According to WC, InAlNSb (R3m, No. 160) (+3% [0001]/[1-100] shear strain) has an average DOS within approximately ±0.2 eV of the Fermi level of 0.249 states/eV per atom, a strain energy per atom of 1.285 meV atom⁻¹ and a τ of 0.615 GPa.